First-principles data

compound, symmetry, theory, result
NaOsH₂Br₈, "C2/m, no. 12", r²SCAN+rVV10, size of the H NMR quadrupolar coupling CQ 0.110 MHz; highest zero-field quadrupole resonance frequency of the H nuclei 0.084 MHz
V2MoCr8, C2/m, r2SCAN meta-GGA, size of the Mo NMR quadrupolar coupling CQ 0.303 MHz; highest zero-field quadrupole resonance frequency of the Mo nuclei 0.088 MHz
Ca2BeSi2O7, P-421m, r2SCAN meta-GGA, size of the Be NMR quadrupolar coupling CQ 0.178 MHz; highest zero-field quadrupole resonance frequency of the Be nuclei 0.089 MHz; Si-site Vzz 3.67 ×10²¹ V/m²; electric field gradient asymmetry η at the silicon nucleus 0.52
TiRhAl, "P-62m, no. 189", r2SCAN meta-GGA, size of the Al NMR quadrupolar coupling CQ 7.78 MHz; highest zero-field quadrupole resonance frequency of the Al nuclei 2.28 MHz
LaNiAl₆, "P4/mmm, no. 123", r2SCAN meta-GGA, size of the Ni NMR quadrupolar coupling CQ 0.985 MHz; highest zero-field quadrupole resonance frequency of the Ni nuclei 0.493 MHz
Sr₂BiNiO₆, "I4/m, no. 87", r²SCAN+U, size of the Bi NMR quadrupolar coupling CQ 193 MHz; highest zero-field quadrupole resonance frequency of the Bi nuclei 32.1 MHz; Ni-site Vzz -0.74 ×10²¹ V/m²; electric field gradient asymmetry η at the nickel nucleus 0.00; size of the Ni NMR quadrupolar coupling CQ 2.90 MHz; highest zero-field quadrupole resonance frequency of the Ni nuclei 1.45 MHz
rhenium nitride tetrachloride, "I4, no. 79", r²SCAN+rVV10, size of the N NMR quadrupolar coupling CQ 3.63 MHz; highest zero-field quadrupole resonance frequency of the N nuclei 2.72 MHz; Cl-site Vzz 15.8 ×10²¹ V/m²; electric field gradient asymmetry η at the chlorine nucleus 0.55; size of the Cl NMR quadrupolar coupling CQ 31.2 MHz; highest zero-field quadrupole resonance frequency of the Cl nuclei 16.4 MHz
VCr4Al, P4/mmm, r2SCAN meta-GGA, size of the Al NMR quadrupolar coupling CQ 1.61 MHz; highest zero-field quadrupole resonance frequency of the Al nuclei 0.484 MHz